Simulation summary

* non-crystalline Ga-Zn oxide of metal composition Ga:Zn = 5:1, O atom (neighbours Ga at 1.85 Å (which has 4 O), Zn at 1.88 Å (4 O), Zn at 1.91 Å (5 O); 5.19 Å from the defect) at an O vacancy holding one H (charge 0; as H on metal; the missing O was bonded to 3 Ga; nearest metals Ga at 1.8 Å, Ga at 1.9 Å, Ga at 2.3 Å, Ga at 2.9 Å and Ga at 3.3 Å): LAK on r²SCAN geometries (remark: a learned potential made the glass; this form is never the stable one in HSE06) spin-up minus spin-down s-electron count in the atomic PAW sphere 0.009 electrons, p-orbital spin population in the atom's PAW sphere 0.077 electrons
* gas-phase reaction ZrF2(OH)2 → ZrF2(OH) + OH: a collision-limit estimate on CCSD(T)//PBE0-D3(BJ) (remark: not checked against measurements) log10(k∞,max/s⁻¹) at 200 °C -41.4, log10(k∞,max/s⁻¹) at 300 °C -31.2, log10(k∞,max/s⁻¹) at 400 °C -24.1
* Mg-doped wurtzite BeO with Mg on 16.7% of cation sites, stress-free, one quasi-random Be40Mg8O48 cell: DFT-HSE06 (remark: not checked against measurements) electromechanical coupling coefficient k_t² 3.1 %
* F⁻ + SnF3(CO) dissociation channel of the weakly bound gas-phase adduct SnF4(CO)⁻: ωB97M-V//ωB97X-D3(BJ) (remark: not checked against measurements) 0 K dissociation energy 3.65 eV
* gaseous SiH2(NEt2), name: (diethylamido)dihydridosilicon: ωB97M-V//ωB97X-D3(BJ) Si 3p contribution to the orbital occupied by the extra electron at the optimized anion geometry 69 %, Si 3s contribution to the orbital occupied by the extra electron at the optimized anion geometry 19 %, H 1s contribution to the orbital occupied by the extra electron at the optimized anion geometry 7 %, root-mean-square (RMS) radius of the orbital occupied by the extra electron in the geometry-optimized anion 1.8 Å
* rutile TiO2/GeO2 (110) superlattice, 1 and 1 cation planes in turn, stress-free, space group Pmm2, the ideal rutile cell's axes a ≤ b: DFT-PBEsol (remark: the same calculation in PBEsol on the r2SCAN+rVV10 structure missed its lab check) ε∞,aa 5.69, ε∞ (E ∥ b) 5.69, optical-frequency dielectric constant for E ∥ c 6.72
* H interstitial defect in a low-density amorphous InGaZnO4 network (5.53 g cm⁻³), mean over sites: r²SCAN + transition-state theory (remark: a learned potential made the glass; not checked against measurements; in r2SCAN it would probably ionise first at some sites) log10 of the hop rate (s⁻¹) for the lowest-barrier H jump between metal atoms, charge state -1, 100 °C 1.2, log10 of the hop rate (s⁻¹) for the lowest-barrier H jump between metal atoms, charge state -1, 250 °C 4.6, log10 of the hop rate (s⁻¹) for the lowest-barrier H jump between metal atoms, charge state -1, 400 °C 6.5
* [Au(C2H3N3)(H2O)]+ in aqueous media, linear, singlet, ligand bound by 1 ring N, protonated at ring N; ligand, in any protonation state: 1,2,4-triazole: ωB97M-V/SMD//B3LYP-D4 with 12 explicit outer waters intrinsic atomic orbital charge summed over the explicit outer waters 0.24 e
* the reaction cyclo[CH(O)CHCHCHCH]* → (Cp)* + O* on Co(0001): rev-vdW-DF2 (remark: not checked against measurements) ΔEr (each adsorbed species calculated separately) -1.14 eV
* polar orthorhombic (Pca21) HfO2 with Al on 12.5% of the cation sites and F on 6.25% of the anion sites, stress-free, one quasi-random Hf28Al4O60F4 cell: r²SCAN+rVV10 (remark: a more distorted form of the stress-free polar phase is lower) mean Bader charge on Al atoms 2.60 e, mean Bader charge on Hf atoms 2.73 e, mean Bader charge on O atoms -1.39 e, mean Bader charge on F atoms -0.83 e
* Si(100)-(2×1) with H-Si-Si-H surface dimers (one H per dimer atom), reaction Si-H* + MoCp2H2 → Si-MoH(C5H5)2* + H2 (MoCp2H2 = bis(cyclopentadienyl)dihydridomolybdenum), 1.18 nm² cell: HSE06-D3(BJ)//r²SCAN+rVV10 (remark: not checked against measurements) reaction energy from the separated reactants to the adsorbed products -1.04 eV, net reaction energy with reactants and products at infinite separation -0.96 eV, byproduct desorption energy, E_des 0.08 eV
* elementary step SiH2N(C(CH3)(NCH3))(CH3)* → SiH2* + Me-amd* on NiSi(111) with mixed Ni/Si termination, Me-amd: N,N'-dimethylacetamidinate: r²SCAN+rVV10//rev-vdW-DF2 (remark: the same calculation in rev-vdW-DF2 missed its lab check) Ea from the adsorbed reactant 0.98 eV